{"formula": "HfZr3S8", "sg": "#1", "case": "uniaxially strained by -1.6% along [100]", "xc": "GFN1-xTB (tight binding)", "hole effective mass mh* harmonically averaged over directions [m0]": 0.691, "strain energy per atom [meV atom⁻¹]": 1.350, "applied uniaxial stress (σ > 0 for tension) [GPa]": -1.257}
{"formula": "CuBiSCl2", "sg": "#63", "case": "+2% strain along [100], no Poisson relaxation", "xc": "PBE+D3(BJ)", "remark": "doubtful", "hole effective mass mh* harmonically averaged over directions [m0]": 1.178}
{"formula": "GaAlO3", "sg": "#8", "case": "under biaxial strain of +1.5% in the (100) plane, other dimensions fixed", "xc": "PBE", "hole effective mass mh* harmonically averaged over directions [m0]": 3.735}
{"formula": "Sc2InN3", "sg": "#71", "case": "uniaxially strained by -1.2% along [100]", "xc": "PBE", "remark": "doubtful", "hole effective mass mh* harmonically averaged over directions [m0]": 0.600}
{"formula": "Au3Cu5O4", "sg": "#5", "xc": "mBJ", "hole effective mass mh* harmonically averaged over directions [m0]": 0.838}
{"formula": "Bi2Te3", "case": "2D slab", "xc": "PBE+D3(BJ)", "remark": "doubtful", "hole effective mass mh* harmonically averaged over directions [m0]": 0.486}
{"formula": "WMo3O12", "sg": "Pm", "case": "+1.2% uniaxial strain along [100]", "xc": "PBEsol", "hole effective mass mh* harmonically averaged over directions [m0]": 1.751}
{"formula": "Ga5AlN6", "sg": "Cm", "case": "+3% biaxial strain in the (100) plane", "xc": "PBE", "hole effective mass mh* harmonically averaged over directions [m0]": 0.414, "strain energy per atom [meV atom⁻¹]": 22.57, "average in-plane normal stress (+ tensile, − compressive) [GPa]": 10.14}
{"formula": "Na3V6N11", "sg": "P4bm", "xc": "r²SCAN", "hole effective mass mh* harmonically averaged over directions [m0]": 1.677}
{"formula": "Mo2SeS3", "case": "2D slab, uniaxial strain εxx = -1.2%, x ∥ shortest lattice vector", "xc": "LDA", "hole effective mass mh* harmonically averaged over directions [m0]": 0.623}
{"formula": "Sn2SSe", "case": "2D slab", "xc": "PBE", "hole effective mass mh* harmonically averaged over directions [m0]": 0.337, "average in-plane Young's modulus Y2D [N/m]": 25.84}
{"formula": "Ga5Al3N8", "sg": "#156", "xc": "PBE", "hole effective mass mh* harmonically averaged over directions [m0]": 0.670}
{"formula": "CuGaPCl", "sg": "#24", "xc": "PBE", "hole effective mass mh* harmonically averaged over directions [m0]": 0.568}
{"formula": "Ta3VO10", "sg": "#6", "case": "at 6 GPa", "xc": "LDA", "hole effective mass mh* harmonically averaged over directions [m0]": 2.143}
{"formula": "alpha-quartz SiO2", "sg": "P3221", "xc": "PBE", "remark": "doubtful", "hole effective mass mh* harmonically averaged over directions [m0]": 3.443}
{"formula": "open-framework Si (Si24)", "xc": "PBEsol", "hole effective mass mh* harmonically averaged over directions [m0]": 0.293, "observed": "Si (Fd-3m): hole mass = 0.54 m_e"}
{"formula": "SnSi5Ge6", "sg": "#5", "xc": "GFN1-xTB (tight binding)", "hole effective mass mh* harmonically averaged over directions [m0]": 0.171, "Hill-averaged shear modulus GH [GPa]": 36.19, "isotropic Young's modulus in the Voigt–Reuss–Hill (VRH) scheme [GPa]": 93.65, "Voigt-Reuss-Hill Poisson ratio ν_VRH": 0.294, "Vickers hardness predicted by an empirical model [GPa]": 5.464}
{"formula": "KAgIn2Se4", "sg": "#82", "xc": "PBE", "remark": "doubtful", "hole effective mass mh* harmonically averaged over directions [m0]": 2.897}
{"formula": "Föppl-structure LiO", "case": "+1% strain along [11-20], no Poisson relaxation", "xc": "PBE", "remark": "doubtful", "hole effective mass mh* harmonically averaged over directions [m0]": 2.656}
{"formula": "PbMgSeTe", "sg": "#156", "case": "at 1.5 GPa", "xc": "revTPSS", "hole effective mass mh* harmonically averaged over directions [m0]": 0.453}
{"formula": "K5PS4Cl2", "sg": "Amm2", "xc": "LAK", "remark": "doubtful", "hole effective mass mh* harmonically averaged over directions [m0]": 2.368}
{"formula": "SnSi3C4", "sg": "#215", "case": "under biaxial strain of +1% in the (111) plane, other dimensions fixed", "xc": "mBJ+SOC", "hole effective mass mh* harmonically averaged over directions [m0]": 0.689}
{"formula": "Cs2PtC2", "sg": "#164", "xc": "PBE", "remark": "doubtful", "hole effective mass mh* harmonically averaged over directions [m0]": 0.385}
{"formula": "LiAgGa2S4", "sg": "#121", "case": "ε_biax = -1.2% in the (001) plane", "xc": "PBEsol", "remark": "doubtful", "hole effective mass mh* harmonically averaged over directions [m0]": 0.840}
{"formula": "CdZnSe2", "sg": "#156", "case": "+1.5% strain along [0001], no Poisson relaxation", "xc": "PBEsol", "hole effective mass mh* harmonically averaged over directions [m0]": 0.178, "strain energy per atom [meV atom⁻¹]": 1.681, "applied uniaxial stress (σ > 0 for tension) [GPa]": 1.607}
{"formula": "Y6ScInN8", "sg": "#10", "case": "ε_biax = +1% in the (001) plane", "xc": "PBE", "hole effective mass mh* harmonically averaged over directions [m0]": 0.437, "strain energy per atom [meV atom⁻¹]": 3.032, "average in-plane normal stress (+ tensile, − compressive) [GPa]": 3.532}
{"formula": "BaSr2Hf3O9", "sg": "#123", "xc": "mBJ", "hole effective mass mh* harmonically averaged over directions [m0]": 1.542}
{"formula": "SnSiO4", "sg": "#31", "case": "at the lattice parameters of GeSiO4", "xc": "PBE", "hole effective mass mh* harmonically averaged over directions [m0]": 1.691}
{"formula": "Ga2AlN3", "sg": "#156", "case": "ε_biax = -1.5% in the (0001) plane", "xc": "PBEsol", "hole effective mass mh* harmonically averaged over directions [m0]": 0.600, "strain energy per atom [meV atom⁻¹]": 7.183, "average in-plane normal stress (+ tensile, − compressive) [GPa]": -6.954}
{"formula": "Ag2TaNbO6", "sg": "#148", "xc": "WC", "hole effective mass mh* harmonically averaged over directions [m0]": 1.869}
{"formula": "SnGe3O8", "sg": "#47", "case": "ε_biax = -1.5% in the (001) plane", "xc": "PBE", "hole effective mass mh* harmonically averaged over directions [m0]": 1.448, "strain energy per atom [meV atom⁻¹]": 9.171, "average in-plane normal stress (+ tensile, − compressive) [GPa]": -9.430}
{"formula": "Al3PAsSb", "sg": "#44", "xc": "r²SCAN+rVV10", "hole effective mass mh* harmonically averaged over directions [m0]": 0.273}